Lu₂S₃ (space group R-3m, rhombohedral) / LDA / strong optical absorption onset E_onset at 10 μm⁻¹: 2.755 eV / R(589 nm): 25.09 % / refractive index at a wavelength of 589 nm: 3.008 / extinction coefficient at 589 nm: 0.000 / refractive index at a wavelength of 193 nm: 2.023 / extinction coefficient at 193 nm: 1.797
SrAu2Ga2 (space group P4/nmm) / MACE-MPA-0 (machine-learned potential) / enthalpy of formation: -0.60 eV per atom
TlGa₂ (space group I4/mmm, tetragonal) / WC / computed VBM–CBM gap: 0.00 eV
Mg₂Ga (space group P-62c, hexagonal), at 8 GPa / OFR2 / electronic density of states near the Fermi level (within about 0.4 eV): 0.301 states/eV per atom